Task: estimate the LAK on r²SCAN geometries result for InAlP2 (P-4m2) with C on 12.5% of the In sites (1.4×10²¹ cm⁻³) (ordered alloy, periodic array of neutral dopants, at the undoped r2SCAN lattice, site symmetry m, no spin-orbit coupling) (remark: not checked against measurements; another form is close in energy, and other methods may prefer it).
Answer: energy of the conduction-band valley at fractional position 0.21 along the Γ→Z line relative to the conduction-band minimum, undoped host 0.137 eV, change on doping of the conduction-band valley energy at 0.21 from Γ to Z relative to EC -0.011 eV and conduction valley energy at R relative to the CB edge, undoped host 0.324 eV